r²SCAN run on indium gallium oxide (amorphous, 1 In per 2 Ga), Ga atom (bonded to 4 O; 3.75 Å from the defect) at an O vacancy (charge +2; the missing O was bonded to 2 In and 1 Ga; nearest metals Ga at 2.0 Å, In at 2.1 Å, In at 2.5 Å, In at 3.0 Å and In at 3.2 Å) (remark: such values missed their lab check; a learned potential made the glass; the sign means little, as η is near 1) finished: C_Q(⁷¹Ga) = -17.7 MHz, quadrupolar asymmetry parameter η_Q = 0.91